{"formula": "Au2GaSn2", "sg": "No. 36", "case": "(010) surface plane, 19.4 Å thick film", "xc": "HSE06", "workfunction [eV]": 4.30}
{"formula": "ZrReS4", "case": "ultrathin sheet", "xc": "HSE06", "ionization potential [eV]": 6.06}
{"formula": "Rb2LiCrI6", "case": "thin film exposing the (10-10) face, around 14 Å in thickness, indices relative to the ordered structure's axes, outermost I exchanged for Cl", "xc": "PBEsol", "largest atomic spin magnetic moment [Bohr magnetons]": 2.847}
{"formula": "Ta2W5", "sg": "No. 166", "case": "(0001) surface plane, 12.9 Å thick film", "xc": "HSE06", "N(E) within ~0.2 eV of E_F [states/eV per atom]": 0.513}
{"formula": "Ti2CuNiAl10", "sg": "No. 6", "xc": "SevenNet-0 (machine-learned potential)", "Hill-averaged shear modulus G_H [GPa]": 18.23, "Young's modulus E in the Hill approximation [GPa]": 50.45, "highest Γ-point phonon frequency of the simulation cell [cm^-1]": 306.4, "enthalpy of mixing ΔH_mix from the R3m end members TiCuAl5 and TiNiAl5 [meV/atom]": -1.302, "ν_H": 0.384, "polycrystalline longitudinal elastic wave velocity v_l [km/s]": 5.117}
{"formula": "laurionite-type HPbOI", "case": "(010) surface plane, 4.2 Å thick film", "xc": "r2SCAN+rVV10", "EA [eV]": 2.60}
{"formula": "Ba3Hf2O7", "sg": "No. 139", "case": "Lu_Hf center, 1/4 substitution", "xc": "PBEsol", "remark": "doubtful: the moment doesn't fit the electron count, so bands are partly filled on this k-mesh", "total spin moment m_s of the cell [Bohr magnetons]": 0.556, "largest atomic spin magnetic moment [Bohr magnetons]": 0.124}
{"formula": "UNi4Al", "sg": "No. 216", "case": "In_Al center, 1/4 substitution", "xc": "MS1", "remark": "doubtful: the run may have ended in a false, metastable or unconverged electronic or spin state", "N(E) within ~0.4 eV of E_F [states/eV per atom]": 1.624}
{"formula": "Ba7ZrCa4Au4", "sg": "No. 44", "case": "distant dopant pair", "xc": "HISS", "N(E) within ~0.4 eV of E_F [states/eV per atom]": 0.805}
{"formula": "HfPtPd2", "case": "thin film exposing the (100) face, t_film ≈ 10 Å, surface ∥ parent {110}_tet, Ag replacing the outermost Pd", "xc": "LDA", "workfunction [eV]": 4.51}
{"formula": "Sn2HgBi2", "sg": "No. 2", "case": "(001) surface plane, 11.5 Å thick film", "xc": "r2SCAN", "workfunction [eV]": 4.11}
{"formula": "Ta4VRe6Si", "sg": "No. 38", "xc": "PBEsol", "formation enthalpy [eV per atom]": -0.32}
{"formula": "SrAg2Te2", "sg": "No. 164", "xc": "LDA", "effective mass of electrons [m_0]": 0.08}
{"formula": "TiRh3", "sg": "No. 221", "case": "(111) surface plane, 8.8 Å thick film", "xc": "MS-PBEl", "N(E) within ~0.2 eV of E_F [states/eV per atom]": 0.944}
{"formula": "Ir2Ni4In2C", "sg": "No. 123", "xc": "PBEsol", "remark": "doubtful: the average over energy may be far from the value at the Fermi level itself, and can even change the other way", "N(E) within ~0.4 eV of E_F [states/eV per atom]": 0.533}
{"formula": "UO3 (uranyl oxide)", "sg": "No. 19", "case": "(100) surface plane, 7.8 Å thick film", "xc": "N12", "remark": "doubtful: it includes the strain energy of another functional's geometry", "surface energy γ [J m⁻²]": 0.48}